Compound & Space group & Method & Result \\
\hline
orthorhombic HfTi₆In₅ & No. 71 & DFT-r2SCAN & indium 5p occupation number per atom 2.5; occupied In 5p band center relative to the Fermi level -2.99 eV \\
tetragonal CaCu₂Zn₂ & No. 139 & DFT-r2SCAN & copper 3d occupation number per atom 9.8; occupied Cu 3d band center relative to the Fermi level -3.19 eV; zinc 3d occupation number per atom 10; occupied Zn 3d band center relative to the Fermi level -7.45 eV \\
Rb3Na2NpO6 & C2/m & DFT-r2SCAN & oxygen 2p occupation number per atom 4.8; occupied O 2p band centre relative to the VBM -1.45 eV \\
rhombohedral K₂CdNiCl₆ & No. 166 & r2SCAN+U+rVV10 & potassium 3p occupation number per atom 6.0; occupied K 3p band centre relative to the VBM -12.04 eV; cadmium 4d occupation number per atom 10; occupied Cd 4d band centre relative to the VBM -7.01 eV; nickel 3d occupation number per atom 8.3; occupied Ni 3d band centre relative to the VBM -3.14 eV \\